Zr3WN4 (P-6m2) by LAK (remark: doubtful: it includes the strain energy of another functional's geometry) → formation energy -1.27 eV per atom
B2 PdTi (Pm-3m) by DFT-PBE → formation energy -0.47 eV per atom
Cd7S2Se5 (R-3m) by MACE-MPA-0 (machine-learned potential) → formation energy -0.49 eV per atom
layered perovskite K2MgF4 by DFT-PBEsol → formation energy -3.16 eV per atom
TaMoSn2S8 (Pmm2) by r2SCAN+D3(BJ) → formation energy -0.56 eV per atom
Na3F2Cl (C2/m) by PET-MAD-S 1.6 (machine-learned potential) → formation energy -2.61 eV per atom
Pb3Si (P3m1) by DFT-PBE (remark: doubtful: it includes the strain energy of another functional's geometry) → formation energy 0.43 eV per atom
Pt3IrSi4 (Pm) by rSCAN (remark: doubtful: it includes the strain energy of another functional's geometry) → formation energy -0.69 eV per atom
Hf2Sn3O10 (R-3m) by RPBE → formation energy -1.98 eV per atom
WHfSe4 (P3m1) by rSCAN (remark: doubtful: it includes the strain energy of another functional's geometry) → formation energy -0.86 eV per atom
Fe3IrPtNi (P4mm) by DFT-r2SCAN (remark: not the ground state; doubtful: it includes the strain energy of another functional's geometry) → formation energy -0.10 eV per atom
SnCdO2 (P21/m) by r2SCAN+D3(BJ) → formation energy -1.26 eV per atom